- Cu2Sb-type MnAlGe (P4/nmm), -2% biaxial strain in the (110) plane: PBEsol+DMFT largest lasting moment of a d shell in the paramagnet 1.963 μB, largest instantaneous moment of a d shell 2.587 μB
- tetragonal NiGa₂S₄ (nickel gallium sulfide) (I4̄, No. 82): PBEsol+DMFT largest lasting moment of a d shell in the paramagnet 1.869 μB, largest instantaneous moment of a d shell 1.921 μB
- monoclinic C1 N2 V1 W2 (C2, No. 5), at 5 GPa: PBEsol+DMFT largest lasting moment of a d shell in the paramagnet 0.118 μB, largest instantaneous moment of a d shell 1.699 μB, mass enhancement of the quasiparticles 1.126
- hexagonal hafnium chromium nitride Hf₂CrN (P6₃/mmc, No. 194): PBEsol+DMFT (remark: not the ground state) largest lasting moment of a d shell in the paramagnet 3.605 μB, largest instantaneous moment of a d shell 3.853 μB
- V2GeN (P63/mmc), on the lattice of Ti2GeN: PBEsol+DMFT largest lasting moment of a d shell in the paramagnet 0.391 μB, largest instantaneous moment of a d shell 1.893 μB, mass enhancement of the quasiparticles 1.438
- tetragonal C1 N1 Ti1 V1 (P4/nmm, No. 129): PBEsol+DMFT largest lasting moment of a d shell in the paramagnet 0.180 μB, largest instantaneous moment of a d shell 1.743 μB, mass enhancement of the quasiparticles 1.197
- tetragonal iron platinum nickel nitride FePtNi₂N (P4/mmm, No. 123): PBEsol+DMFT (remark: not the ground state) largest lasting moment of a d shell in the paramagnet 2.384 μB, largest instantaneous moment of a d shell 2.673 μB
- tetragonal intermetallic Fe₃Co₄Ga (P4/mmm, No. 123): PBEsol+DMFT largest lasting moment of a d shell in the paramagnet 2.510 μB, largest instantaneous moment of a d shell 2.742 μB